Calculated properties

crystal; space group; case; theory; result
Ni4HgSb; C2/m; -; DFT (PBEsol); heat of formation 0.04 eV/atom
RuPt2RhAl2; P-4m2; -; DFT (r2SCAN); "electronic density of states near the Fermi level (within about 0.2 eV) 1.013 states/eV per atom; direction-averaged ω_p 4.745 eV; bare in-plane plasma frequency ω_p,ab 5.415 eV; unscreened plasma frequency along c 2.986 eV; directionally averaged resistivity–mean free path product 9.323 10⁻¹⁶ Ω m²; product of resistivity and electron mean free path in the ab plane 7.376 10⁻¹⁶ Ω m²"
AgAlTe2; I-42d; +1.6% uniaxial strain along [110], other dimensions held; r2SCAN+SOC; "strain energy per atom 1.781 meV/atom; uniaxial stress (tension positive) 1.146 GPa"
NbTiAl; Imma; -; PET-OMat-S (machine-learned potential); "modulus of rigidity (Hill average) 62.52 GPa; E_Hill 161.9 GPa; Hill-averaged Poisson ratio 0.295; v_L (polycrystal) 6.280 km/s; aggregate shear-wave velocity V_S 3.389 km/s; Θ_D (elastic) 437.5 K"